Simulation summary

Formula, Symmetry, Case, Functional, Remark, Base-10 logarithm of the a-axis defect diffusivity in cm²/s at 300 °C
ReAl₆, Cmcm, rhenium interstitial, r²SCAN + transition-state theory with r²SCAN vibrations, this method missed its lab check on diffusion in compounds; a lower path may exist, -13.9